PBEsol gives PdSrBr6 in R-3, no. 148 (remark: doubtful) a direction-averaged optical dielectric constant of 7.310 and a long-wavelength refractive index n_∞ averaged over polarisation directions of 2.704.
PBEsol predicts that Cs2Be2Br3Cl3 in P1 has a direction-averaged optical dielectric constant of 2.789 and a long-wavelength refractive index n_∞ averaged over polarisation directions of 1.670.
PBEsol gives IrCuSiS4 in Imma, no. 74 (remark: doubtful) a direction-averaged optical dielectric constant of 11.20, an average lattice thermal conductivity at 300 K of 20.23 W/mK, a κ_l,avg (300 K, no isotope scattering) of 20.39 W/mK and a long-wavelength refractive index n_∞ averaged over polarisation directions of 3.347.
PBEsol predicts that Pt2Na2P2SO7 in Cm, no. 8 has a direction-averaged optical dielectric constant of 3.583 and a long-wavelength refractive index n_∞ averaged over polarisation directions of 1.893.
HLE16 predicts that PdRb2Se2 in Immm, no. 71 has a direction-averaged optical dielectric constant of 5.466 and a long-wavelength refractive index n_∞ averaged over polarisation directions of 2.338.
PBEsol predicts that La3AsO6 in R-3, no. 148 has a direction-averaged optical dielectric constant of 5.225, a long-wavelength refractive index n_∞ averaged over polarisation directions of 2.286 and a birefringence (n_e − n_o) of -0.095.
PBEsol predicts that AuCsTe in Cmcm, no. 63 has a direction-averaged optical dielectric constant of 5.084 and a long-wavelength refractive index n_∞ averaged over polarisation directions of 2.255.
PBEsol predicts that indium oxyfluoride (InOF) in P21/c, no. 14 (remark: doubtful) has a direction-averaged optical dielectric constant of 3.986 and a long-wavelength refractive index n_∞ averaged over polarisation directions of 1.996.
PBEsol gives TlCdInBr6 in P312 a direction-averaged optical dielectric constant of 4.229 and a long-wavelength refractive index n_∞ averaged over polarisation directions of 2.057.
r2SCAN predicts that GaAl3GeO8 in Cm, no. 8 has a direction-averaged optical dielectric constant of 3.163 and a long-wavelength refractive index n_∞ averaged over polarisation directions of 1.778.
LDA gives BaGeF6 in R-3 a direction-averaged optical dielectric constant of 2.143, a long-wavelength refractive index n_∞ averaged over polarisation directions of 1.464 and a birefringence (n_e − n_o) of 0.006.
r2SCAN+D3(BJ) predicts that rhombohedral perovskite AlBiO3 has a direction-averaged optical dielectric constant of 5.496, a long-wavelength refractive index n_∞ averaged over polarisation directions of 2.344 and a birefringence (n_e − n_o) of -0.059.
PBEsol predicts that BiY3O2S4 in Cm, no. 8 has a direction-averaged optical dielectric constant of 8.161 and a long-wavelength refractive index n_∞ averaged over polarisation directions of 2.857.
PBEsol predicts that HgCdMgSe3 in Cm, no. 8 (remark: doubtful) has a direction-averaged optical dielectric constant of 8.395 and a long-wavelength refractive index n_∞ averaged over polarisation directions of 2.897.
r2SCAN gives HgCs2GeSe4 in I-42m, no. 121 a direction-averaged optical dielectric constant of 5.076 and a long-wavelength refractive index n_∞ averaged over polarisation directions of 2.253.
r2SCAN gives PtPdNa4Se4 in Cm, no. 8 a direction-averaged optical dielectric constant of 6.977 and a long-wavelength refractive index n_∞ averaged over polarisation directions of 2.641.
r2SCAN+D3(BJ) gives CdHfO3 in R-3 (on the lattice of MgHfO3) a direction-averaged optical dielectric constant of 4.314, a long-wavelength refractive index n_∞ averaged over polarisation directions of 2.077 and a birefringence (n_e − n_o) of -0.102.
PBEsol gives Rb2MgI3Cl in Immm a direction-averaged optical dielectric constant of 3.326 and a long-wavelength refractive index n_∞ averaged over polarisation directions of 1.824.
PBEsol gives B2PAs in Pmc21 (remark: doubtful) a direction-averaged optical dielectric constant of 9.573 and a long-wavelength refractive index n_∞ averaged over polarisation directions of 3.094.
PBEsol predicts that InScO3 in Pna21, no. 33 has a direction-averaged optical dielectric constant of 5.075 and a long-wavelength refractive index n_∞ averaged over polarisation directions of 2.253.
PBEsol gives Pb2MgSSe2 in Cmc21, no. 36 (remark: doubtful) a direction-averaged optical dielectric constant of 13.77 and a long-wavelength refractive index n_∞ averaged over polarisation directions of 3.710.
r2SCAN gives Au2RbCs3As2 in Pm, no. 6 (remark: doubtful) a direction-averaged optical dielectric constant of 6.263 and a long-wavelength refractive index n_∞ averaged over polarisation directions of 2.503.
PBEsol predicts that Ti2Sc2O7 in C2/m, no. 12 has a direction-averaged optical dielectric constant of 4.654 and a long-wavelength refractive index n_∞ averaged over polarisation directions of 2.157.
PBEsol gives SnGeCO6 in P312, no. 149 (remark: doubtful) a direction-averaged optical dielectric constant of 5.504 and a long-wavelength refractive index n_∞ averaged over polarisation directions of 2.346.